First-principles data

With RPBE//rev-vdW-DF2, we obtain for the reaction MoO2(acac)2* → MoO(acac)2* + O* on Mo(110) precovered with 9.1 NH per nm² (1.75 nm² cell, acac: acetylacetonate) (remark: the layer has a lower arrangement that the search missed; the barrier may be too high, as the path starts above the reactants' lowest state; the layer rearranges into a higher form than its reference, and a lower one may exist; any barrier to entering the layer is left out) a transition-state energy referenced to the vapour-phase reactant of 1.61 eV.

With RPBE//rev-vdW-DF2, we obtain for the reaction Ru(C6H6)(chd)* → Ru(C6H6)* + chd* on Ru(0001) precovered with 3.8 NH per nm² (1.59 nm² cell, chd: 1,3-cyclohexadiene) (remark: only an estimate, as no saddle converged) a transition-state energy referenced to the vapour-phase reactant of 5.83 eV.